Calculated properties

optB88-vdW//rev-vdW-DF2 gives the reaction AlH(CH3)2* → Al(CH3)2* + H* on Al-terminated γ-TiAl(110) precovered with 3.7 CH3CH(CH3)O per nm² (1.37 nm² cell) (remark: the same calculation in rev-vdW-DF2 missed its lab check on clean surfaces' barriers; an adsorbed state may be short-lived; the layer rearranges into a higher form than its reference, and a lower one may exist; the search may have missed a lower arrangement of the layer; the barrier may be far too high, as the top wasn't joined to the reactant; no saddle, as the path falls straight to the products; further bonds break past the saddle) an energy of the proposed path's top above the adsorbed reactant of 0.72 eV.
r2SCAN predicts that carborundum in #186 (6H polytype, in shear on (10-10) along [-12-10], other stresses relaxed) has a shortest Si-C distance (among the unstrained crystal's neighbours, at the highest stress) of 1.81 Å and a longest Si-C distance (among the unstrained crystal's neighbours, at the highest stress) of 1.99 Å.
HSE06 gives a C vacancy near the interface of SiO2 on 4H-SiC(1-100) (3.8 Å into the 4H-SiC from interface 2, at a site bonded to 4 Si) (remark: one site in one model; this method missed its lab check) a transition level above valence band of 4H-SiC (-1/-2) of 2.72 eV, a transition level below conduction band of 4H-SiC (-1/-2) of 0.42 eV, a transition level above valence band of amorphous SiO2 (-1/-2) of 5.21 eV and a transition level below conduction band of amorphous SiO2 (-1/-2) of 2.26 eV.
HSE06 on r²SCAN geometries predicts that an O atom (bonded to 2 In and 1 Zn at 1.91 to 2.08 Å) in a-InGaZnO (In:Ga:Zn = 2:1:2) (defect-free, quenched sample 5) (remark: such values missed their lab check; a learned potential made the glass) has a quadrupole coupling C_Q of ¹⁷O of 5.09 MHz.
RPBE at r²SCAN's lattice gives the Ta_{Hf}-Hᵢ complex in hafnium(IV) oxide in #29 (charge -2, C1 symmetry, local vibrational mode: the highest of 3) a harmonic wavenumber of 1891 cm-1.
ωB97X-D3(BJ) gives the prereaction complex for the ligand exchange MoO₂(CH₃)Br(g) + Al(CH₃)₃(g) → MoO₂(CH₃)₂(g) + Al(CH₃)₂Br(g) (singlet) a Al-Br distance (bond that the reaction forms) of 4.42 Å and a Al-Br Mayer bond order (bond that the reaction forms) of 0.00.
r2SCAN predicts that W solute occupying a host-atom site in the Σ5 (210)/[001] symmetric tilt GB of fcc Cu (one W atom per 0.14 nm² of boundary, pulled along its normal at 0 K with the lateral lattice held, 30-site bicrystal 3.6 Å across at its narrowest with boundaries 12 Å apart) has a mean lateral stress (at the highest normal stress, tension positive) of 17.1 GPa and a shear stress on the boundary plane (at the highest normal stress) of 0.0 GPa.
HSE06 ΔSCF gives an added O atom (bonded to 1 Ga at 1.90 Å, 1 Zn at 2.04 Å and 2 In at 2.25 to 2.29 Å; 6.5 Å into the amorphous InGa3Zn2O8 from the interface) at interstitial O (charge -2; 6.5 Å into the amorphous InGa3Zn2O8 from the interface) in a stack of amorphous Al2O3 on amorphous InGa3Zn2O8 (remark: atoms' shifts narrowly missed their lab check; one small model of the interface; includes a wider rearrangement of the stack; atoms move off their sites) a core-level O 1s binding-energy shift (relative to the mean line inside the amorphous InGa3Zn2O8 without the defect) of -0.36 eV.
r2SCAN predicts that F on N's site next to Li on Ga's site in wurtzite GaN in P63mc (charge 0, Cs symmetry, local vibrational mode: the 6th highest of 6, in a phonon gap) (remark: its lab check passed, but had no case like this) has an isotope shift of the harmonic wavenumber (⁶Li in place of ⁷Li at the defect's Li) of 20.9 cm-1.
HSE06 on r²SCAN geometries gives an In atom (neighbours O at 2.14, 2.20, 2.20, 2.34 and 2.41 Å; H at 1.79 Å; nearest metal In at 3.18 Å; 1.79 Å from the defect) at an O vacancy holding two H (charge 0; as two H on metals; the missing O was bonded to 3 In; nearest metals In at 2.2 Å, In at 2.3 Å, In at 2.4 Å, In at 3.2 Å and In at 3.2 Å) in amorphous In₂O₃ (a-In₂O₃) (remark: such values missed their lab check, which had only other elements; a learned potential made the glass) a quadrupole coupling C_Q of ¹¹⁵In of -376 MHz and a field-gradient asymmetry η of 0.85.
binary-encounter-Bethe (BEB) theory on Hartree-Fock orbitals with an ωB97M-V threshold predicts that gaseous Hf(OMe)3(OSiMe3) (name: trimethoxo(trimethylsiloxo)hafnium) (remark: not checked against measurements) has a total electron-impact ionization cross section at 10 eV of 0.0757 Å², a total electron-impact ionization cross section at 12 eV of 0.678 Å², a total electron-impact ionization cross section at 15 eV of 2.88 Å², a total electron-impact ionization cross section at 20 eV of 9.02 Å², a total electron-impact ionization cross section at 30 eV of 18.6 Å² and a total electron-impact ionization cross section at 50 eV of 27.1 Å².
RPBE//r²SCAN+rVV10 predicts that the reaction Ti* + 4 F* + 3 HI(g) → Ti vacancy + TiFI3(g) + 3 HF(g) at a top Ti atom (originally bonded to 4 O and 2 F) on fluorinated anatase TiO₂(101), with 10.3 F per nm² (1.16 nm² cell) (remark: r2SCAN+rVV10 missed its lab check on which materials etch) has an overall reaction energy per atom removed of 2.17 eV.
binary-encounter-Bethe (BEB) theory on G0W0 levels//ωB97X-D3(BJ) predicts that gaseous AlMe(hfac) (name: (hexafluoroacetylacetonato)(methyl)aluminium) (remark: this method missed its lab check) has a peak total electron-impact ionization cross section of 23.8 Å².
r²SCAN+rVV10 predicts that a free-standing (001) film of 6 cation layers cut from polar orthorhombic (Pca21) ZrO2 (polar axis c, with 2 NH3 taken up on each face per 27 Å² cell, faces named by its polarization as cut) (remark: not checked against measurements; the film left that phase as it relaxed, and what it became depends on the search; sensitive to the arrangement of H) has a vacuum level at the polarization's positive face minus that at its negative face of 0.00 eV.
HSE06 predicts that the Ag_{Zn}-N_{O} complex in wurtzite zinc monoxide in #186 (charge -1, spin 1/2, about C3v symmetry, nucleus: Zn with 4 O at 1.97 to 2.01 Å, 2.96 Å from the atom with the most spin) (remark: the isotropic part lacks core polarization) has a principal ⁶⁷Zn hyperfine value (smallest in size) of -1.80 MHz, a principal ⁶⁷Zn hyperfine value (middle in size) of -2.73 MHz and a principal ⁶⁷Zn hyperfine value (largest in size) of -2.73 MHz.
DD-r²SCAN gives Wᵢ in alpha-aluminum(III) oxide in #167 (net spin 1 μB at charge +5 and 0 μB at charge +4) (remark: one charge is never the lowest (negative U); the same atoms are lower as another defect; it has rearranged away from the named sites; a lower electronic state was found; an unsure charge correction; such values missed their lab check) a relaxation energy (charge +5, from the geometry of charge +4) of 2.07 eV and a relaxation energy (charge +4, from the geometry of charge +5) of 1.69 eV.
r²SCAN+rVV10 gives the reaction In-O-H* + SiMe3(NMe2) → In-O-SiMe3* + HNMe2 (next cycle's ligand exchange; following O-H* + InMe3 → O-InMe2* + CH4 and then O-InMe2* + H2O → O-InMe(OH)* + CH4 and then O-InMe(OH)* + H2O → O-In(OH)2* + CH4; the grafted In is bonded to one O and one OH of the surface) on hydroxylated α-cristobalite SiO₂(101) (single silanols, 4.9 OH/nm²) (1.63 nm² cell) (remark: the starting surface has a lower form) a zero-point correction to the adsorption energy before reaction of -0.01 eV and a zero-point correction to the reaction energy (from the separated reactants to the separated products) of 0.06 eV.
r2SCAN gives an In atom (bonded to 5 O; 3.59 Å from the defect) at an O vacancy holding one H (charge -1; as H on metal; the missing O was bonded to 1 In, 1 Ga and 1 Zn; nearest metals Ga at 1.5 Å, Zn at 1.7 Å, In at 2.3 Å, Zn at 3.0 Å and Zn at 3.3 Å) in InGaZnO₄ (amorphous, low density, 5.24 g/cm³) (remark: not checked against measurements; a learned potential made the glass; it may ionize in a larger cell; metals trap two of the electrons, and in HSE06 such forms are almost never as stable as charge +1; without the cell's charged background, about 0.2 eV higher per unit of positive charge; with the core hole its sign may differ) an initial-state In 1s binding-energy shift (relative to its element's mean in the defect-free film) of -0.07 eV and an initial-state In 1s binding-energy shift (relative to the same atom without the defect) of -0.04 eV.
transition-state theory on HSE06-D3(BJ)//r²SCAN+rVV10 predicts that the reaction GeH3C4H9(g) → GeH2C4H9* + H* (dissociative adsorption) at the two atoms of one dimer (bare Ge and bare Ge) on clean Ge(001) 2×1 (2.56 nm² cell) (remark: r2SCAN+rVV10 missed its lab check on barriers) has a log10 of the rate constant of crossing the barrier in s⁻¹ (from the adsorbed state, 300 °C) of 6.8, a log10 of the rate constant of crossing the barrier in s⁻¹ (from the adsorbed state, 400 °C) of 7.6 and a log10 of the rate constant of crossing the barrier in s⁻¹ (from the adsorbed state, 500 °C) of 8.2.
DD-r²SCAN predicts that Mo_{Ga} in zincblende gallium monophosphide (net spin 1 μB at charge 0 and 0 μB at charge -1) (remark: such values missed their lab check) has a relaxation energy (charge 0, from the geometry of charge -1) of 0.09 eV, a Huang Rhys factor (charge 0, from the geometry of charge -1) of 3.1, an effective phonon energy (charge 0, along the 0/-1 configuration coordinate) of 24 meV, a relaxation energy (charge -1, from the geometry of charge 0) of 0.09 eV, a Huang Rhys factor (charge -1, from the geometry of charge 0) of 3.0 and an effective phonon energy (charge -1, along the 0/-1 configuration coordinate) of 24 meV.
r2SCAN predicts that a Zn atom (bonded to 4 O; 3.44 Å from the defect) (the lower in coupling of 2 such) at an O vacancy holding two H (charge +2; as one H on metal and a hydroxyl; the missing O was bonded to 2 Ga and 1 Zn; nearest metals Zn at 1.7 Å, Ga at 1.8 Å, Ga at 3.0 Å, Ga at 3.1 Å and Ga at 3.6 Å) in amorphous Ga-Zn-O with Ga:Zn = 1:1 (remark: such values missed their lab check; a learned potential made the glass; includes a lasting rearrangement of the glass) has a quadrupole coupling C_Q of ⁶⁷Zn of 19.8 MHz and a field-gradient asymmetry η of 0.56.
PBEsol predicts that interstitial Al in cubic BAs in F-43m (in the lowest form on its migration path) (remark: not checked against measurements) has an isotropic principal value of the elastic dipole (positive if it expands the crystal) (charge +3, Fermi level at the valence band top) of 15.0 eV.
RPBE on rescaled rev-vdW-DF2 geometries gives a layer of atomic N on the ferromagnetic Co(0001) surface (10.5 N atoms/nm²) (remark: the same calculation in rev-vdW-DF2 missed its lab check on pure metals) a mean adsorption energy per N atom (N taken from gaseous NH3 minus 3/2 H2, negative if exothermic) of 1.13 eV.
BEEF-vdW on rev-vdW-DF2 geometries gives an ordered monolayer of the alkyne C10H18 (Si-H* + R-C≡CH → Si-CH=CHR*, R = octyl) on H–Si(110) (one H on each surface Si) (remark: this kind of calculation missed its lab check) a packing density with the lowest energy per molecule (out of 3.19 and 4.79) of 3.19 molecules/nm².
PBEsol ΔSCF on r²SCAN+rVV10 geometries predicts that an F atom (bonded to 2 Al of the surface) of reacted NF3 (split into N (on Al) and 3 × F (on Al)) on bare Al(111) (coverage 0.91 per nm²) (remark: not checked against measurements; other products may be lower) has a core-level F 1s binding-energy shift (relative to F bonded to N in gaseous NF3, after adding the adsorbate-free surface's work function) of -4.67 eV.
r²SCAN+rVV10 gives single Re atom on suspended single-layer 1H-MoSe₂ with one V_Se in the top face (where it lands from below) (remark: this method missed its lab check) a height above the sheet's mid-plane of -3.33 Å.
r²SCAN on r²SCAN+rVV10 geometries predicts that the 180° ferroelectric domain wall parallel to (010) in the polar orthorhombic (Pca2_1) phase of Zr₀.₈₂₁Ce₀.₁₇₉O₂ (with the tetragonal pattern reversed and the polar layers in register, which is locally Pbca, one random arrangement of 168 sites) (remark: not checked against measurements) has a wall energy of -4 mJ/m².
HSE06 gives a Hf atom (bonded to 6 O at 1.99 to 2.23 Å; 5.5 Å from the defect's centre; 1.0 Å into the amorphous HfO2 from the interface) at a Ga vacancy with added 2 H (charge -1; 4.0 Å into the amorphous InGaZnO4 from the interface) in a stack of bilayer of a-HfO₂ on top of a-InGaZnO₄ (remark: one small model of the interface; includes a wider rearrangement of the stack; the passivant doesn't stay bonded at the defect) an intrinsic-atomic-orbital (IAO) charge of Hf (ground state) of 1.54 e.
ωB97M-V/SMD//B3LYP-D4 gives the intermediate formed during In–P scission of In(OH)₂(H₂O)-PH₂ (InP model cluster) by OH⁻ in water (3 further explicit waters, etchant at 1 mol/L, hydrolysis; at this point: with the bond broken and no new group other than water on the metal) a In-P Wiberg bond order (bond to the leaving group) of 0.05.
binary-encounter-Bethe (BEB) theory on G0W0 levels//ωB97X-D3(BJ) gives gaseous ReI3 (name: rhenium triiodide) (remark: not checked against measurements) a total electron-impact ionization cross section at 10 eV of 0.528 Å², a total electron-impact ionization cross section at 12 eV of 2.81 Å², a total electron-impact ionization cross section at 15 eV of 7.35 Å², a total electron-impact ionization cross section at 20 eV of 13.0 Å², a total electron-impact ionization cross section at 30 eV of 19.3 Å² and a total electron-impact ionization cross section at 50 eV of 22.6 Å².
transition-state theory on r²SCAN+rVV10 gives one triplet O2 molecule in non-crystalline Zr₂Al₂O₇ (at one cell's bottleneck, in a ring of 4 Al, 3 Zr and 7 O atoms, centred 1.49 Å from the nearest atom of the undisturbed glass, closest contact O to Al 2.04 Å) (remark: not checked against measurements; a learned potential made the glass; bonds of the glass change; the search can miss sites where the gas takes an electron or reacts; for the intact gas, which may also react with the glass; the gas is partly an ion, which semilocal DFT favours; a lower path may be missing; uncertain by an order of magnitude or more; a real film may be far more permeable) a log10 of the permeability in mol/(m s Pa) (that cell's, dilute gas, 25 °C) of -89.9, a log10 of the permeability in mol/(m s Pa) (that cell's, dilute gas, 200 °C) of -62.4 and a log10 of the permeability in mol/(m s Pa) (that cell's, dilute gas, 400 °C) of -48.5.
RPBE//rev-vdW-DF2 gives the decomposition of SiH₃Cl* to SiH₂Cl* + H* over silicon-terminated tetragonal WSi₂(112) with preadsorbed chlorine (8.0 atoms/nm²) (1.24 nm² cell) (remark: the layer has a lower arrangement that the search missed; the surface itself rearranges; the layer rearranges into a higher form than its reference, and a lower one may exist; may include a further rebuilding of the surface; the clean surface's value is doubtful; it binds differently on the clean surface) an energy of the transition state less that on the clean surface, both relative to the gas of 1.96 eV.